{"formula": "orthorhombic Cu2 Ni1 O3", "sg": "Cccm", "xc": "r²SCAN", "volume per atom [A^3/atom]": 10.4}
{"formula": "K5IO6", "sg": "Cm", "xc": "r²SCAN", "calculated density [g/cm^3]": 3.38, "cohesive energy E_c [eV per atom]": 3.25}
{"formula": "RhTl", "sg": "P63/mmc", "case": "no spin", "xc": "r²SCAN", "formation energy from the elements [eV per atom]": 0.18}
{"formula": "monoclinic Cu3 O6 Sr2", "sg": "C2/m", "xc": "GGA-PBE", "formation energy from the elements [eV per atom]": -1.44}
{"formula": "tetragonal F2 Ge1 K2 O2", "sg": "I4/mmm", "xc": "r²SCAN", "volume per atom [A^3/atom]": 13.4}
{"formula": "tetragonal Cs3 O4 V1", "sg": "I-42m", "xc": "GGA-PBE", "formation energy from the elements [eV per atom]": -2.11}
{"formula": "Ag2TeSe", "sg": "Pca21", "xc": "GGA-PBE", "calculated density [g/cm^3]": 6.80, "formation energy with respect to competing phases [meV atom⁻¹]": 24, "cohesive energy E_c [eV per atom]": 2.57}
{"formula": "orthorhombic As1 Rb1", "sg": "P212121", "xc": "HSEsol", "magnetic moment per atom [μ_B/atom]": 0.00}